r²SCAN predicts that Fe2Ni5Si (Pbam) has a Vzz at the Fe nucleus of -2.36 ×10²¹ V/m², an asymmetry parameter of the electric field gradient at Fe of 0.17, a Vzz at the Si nucleus of 0.64 ×10²¹ V/m² and an asymmetry parameter of the electric field gradient at Si of 0.51.
r²SCAN gives VCrP2 (P-3m1, no. 164) a DOS at the Fermi level of 0.16 per eV per atom.
r²SCAN predicts that Pd2ZnBi (P4/mmm, no. 123) has a volume-normalized absorption cross section of a small nanosphere in water (400–700 nm) of 16 μm²/μm³ and a volume-normalized absorption cross section of a small nanosphere in water (700–1350 nm) of 4.1 μm²/μm³.
HSE06 predicts that PbSnS2 (Pmc21) has a calculated minimum direct energy gap of 1.58 eV, a calculated electronic band gap Eg with SOC included of 0.81 eV and a calculated smallest direct gap including spin–orbit coupling (SOC) of 1.17 eV. Experimentally, PbSnS2 (Pnma) has an optical gap of 1.05 eV.
r²SCAN gives Y2AuO4 (I4/mmm) a DOS at the Fermi level of 0.056 per eV per atom.
r²SCAN gives Ag3Zn7Al (P3m1, no. 156) a dNN(Zn–Zn) of 2.71 Å and a shortest Ag–Al bond length of 2.72 Å.
r²SCAN gives CaNiRu (Imma, no. 74) a number of 3d electrons per nickel atom in filled states of 8.9, an occupied Ni 3d band center relative to the Fermi level of -1.85 eV, a number of 4d electrons per ruthenium atom in filled states of 7.6 and an occupied Ru 4d band center relative to the Fermi level of -2.37 eV.
r²SCAN gives ScHf2Zn6 (P6/mmm, no. 191) a 3d-projected local density of states at the Fermi level per eV per scandium atom of 1.10, a 5d-projected local density of states at the Fermi level per eV per hafnium atom of 1.12 and a 3d-projected local density of states at the Fermi level per eV per zinc atom of 0.018.